Calculated properties

TaW2 in C2/m, no. 12, (001)-oriented surface, d_slab = 12.1 Å by vdW-DF-cx → work function Φ 3.38 eV
WFe2Ni in I-4m2, no. 119, (100)-oriented surface, d_slab = 5.4 Å by r2SCAN+rVV10 → work function Φ 4.71 eV
Sr3Mg2Al4 in C2/m, no. 12, (010)-oriented surface, d_slab = 9.6 Å by HISS → work function Φ 3.26 eV
CrIr2 in Cmcm, (001) surface, 10.6 Å film by PBEsol → work function Φ 5.29 eV
Ru4Pt3 in I4/mmm, no. 139, (110)-oriented surface, d_slab = 7.6 Å by PBEsol → work function Φ 5.34 eV
MnFe3 in I4/mmm, no. 139, (100)-oriented surface, d_slab = 5.1 Å by r²SCAN (remark: doubtful) → work function Φ 4.67 eV
BaMnP in P4/nmm, no. 129, (100)-oriented surface, d_slab = 5.7 Å by r²SCAN → work function Φ 2.70 eV
RuAsSe in P2_1/c, no. 14, (001)-oriented surface, d_slab = 8.5 Å by r²SCAN (remark: doubtful: a missing or small moment may come from starting with too little spin, or none) → work function Φ 4.91 eV